Calculated properties

AlGa$_{3}$S$_{4}$Br$_{4}$ (space group Cm) (on the lattice of AlGa3S4I4) was studied in HSE06+D3, where its m$_{e}$* equals 0.45 m_0.